[r2SCAN meta-GGA] Mo₂AlC in No. 187: energy of formation = -0.1 eV per atom
[r2SCAN+U+rVV10] Ba₃Ti₂O₆(O₂) in No. 8: density = 5.62 g/cm³